Simulation summary

tetragonal IrTa$_4$ (100) surface (I4/m, tetragonal), 10.7 Å slab
functional: r²SCAN
surface energy: 2.9 J m-2

monoclinic SnGe$_5$Te$_6$ (Cm, monoclinic), neutral point defect Sn$_\text{Te}$ (site 5 of 6), 36-atom simulation cell, with respect to the elemental phases
functional: GGA-PBEsol
E$_f$: 1.2 eV